Calculated properties

Crystal, Symmetry, Functional, Result
YBC, C2/m, r²SCAN, reflectance dip wavelength 430 nm; reflectivity at the bottom of the spectral dip 26 %
monoclinic Au1 Ir1 La2, "P21/m, monoclinic", r²SCAN, atomic volume 26.1 Å3/atom
triclinic C25H31O2Rh, "P1, triclinic", r²SCAN+rVV10, energy above the convex hull 138 meV/atom; E_coh per atom 4.81 eV per atom; ρ 1.57 g/cm^3
monoclinic Ge2 Ir1 Mn1, "C2/m, monoclinic", r²SCAN, ħω_p 2.75 eV; rms band velocity at the Fermi level 3.35 ×10⁵ m/s; electrical resistivity times electron MFP 23.2 ×10⁻¹⁶ Ω m²; smallest principal plasma frequency 1.97 eV; largest intraband plasma frequency 3.41 eV; electrical resistivity times electron mean free path (ρ·λ) for transport along the best axis 15.1 ×10⁻¹⁶ Ω m²
tetragonal Fe1 Ru2 V3, "P4/mmm, tetragonal", r²SCAN, ħω_p 4.10 eV; rms band velocity at the Fermi level 2.87 ×10⁵ m/s; electrical resistivity times electron MFP 9.50 ×10⁻¹⁶ Ω m²; smallest principal plasma frequency 3.44 eV; largest intraband plasma frequency 4.40 eV; electrical resistivity times electron mean free path (ρ·λ) for transport along the best axis 8.09 ×10⁻¹⁶ Ω m²
AcIrF7, P21, r²SCAN, average net Bader charge per Ac atom 2.55 e; average net Bader charge per Ir atom 2.22 e; average net Bader charge per F atom -0.68 e
triclinic As2 F12 Pd1, "P-1, triclinic", r²SCAN+rVV10, elastic stiffness C44 19.4 GPa; elastic stiffness C55 18.1 GPa; elastic stiffness C66 14.5 GPa; elastic stiffness C14 3.9 GPa; elastic stiffness C15 -0.1 GPa; elastic stiffness C16 3.5 GPa
YMnPt6, P4/mmm, r²SCAN, n(Y 4d) per atom summed over filled states 2.2; occupied Y 4d band center relative to the Fermi level -3.40 eV; n(Mn 3d) per atom summed over filled states 5.5; occupied Mn 3d band center relative to the Fermi level -2.85 eV; n(Pt 5d) per atom summed over filled states 9.0; occupied Pt 5d band center relative to the Fermi level -3.22 eV
monoclinic Au2 Ga4 Sr3, "C2/m, monoclinic", r²SCAN, ħω_p 3.86 eV; rms band velocity at the Fermi level 5.63 ×10⁵ m/s; electrical resistivity times electron MFP 20.4 ×10⁻¹⁶ Ω m²; smallest principal plasma frequency 3.06 eV; largest intraband plasma frequency 4.64 eV; electrical resistivity times electron mean free path (ρ·λ) for transport along the best axis 14.8 ×10⁻¹⁶ Ω m²
monoclinic ordered CaI0.5Cl1.5, "C2/m, monoclinic", r²SCAN+rVV10 shifted to the HSE06 gap, long-wavelength refractive index 1.74; electronic part of the relative permittivity (εel) 3.04; n at 589 nm 1.77; birefringence Δn at long wavelengths 0.033; optical birefringence at 589 nm 0.036; νd 35
triclinic C11H18CdO10, "P-1, triclinic", r²SCAN+rVV10, elastic stiffness C44 8.8 GPa; elastic stiffness C55 15.0 GPa; elastic stiffness C66 7.3 GPa; elastic stiffness C14 -4.0 GPa; elastic stiffness C15 -4.7 GPa; elastic stiffness C16 1.2 GPa
TiVMo4, P4/mmm, r²SCAN, ΔHf -0.13 eV per atom
monoclinic Ag2 Sn1, "C2/m, monoclinic", r²SCAN, interband ε2 at 3 eV 7.8; interband ε2 at 5 eV 4.2
triclinic Ce1 Hf7 O16, "P-1, triclinic", r²SCAN, n(Ce 5d) per atom summed over filled states 1.4; centroid of the occupied Ce 5d PDOS (E_VBM = 0) -3.18 eV; n(Ce 4f) per atom summed over filled states 0.9; centroid of the occupied Ce 4f PDOS (E_VBM = 0) -1.49 eV; n(Hf 5d) per atom summed over filled states 1.6; centroid of the occupied Hf 5d PDOS (E_VBM = 0) -3.28 eV
monoclinic Ge1 Pt1 S4, "P2/m, monoclinic", r²SCAN+rVV10, bulk modulus B 46 GPa
IrAsO4, I41md, r²SCAN, "width of the photon-energy range with hyperbolic dispersion 0.06 eV; mean ε2 over 800–2500 nm (interband only, no Drude term) 3.3"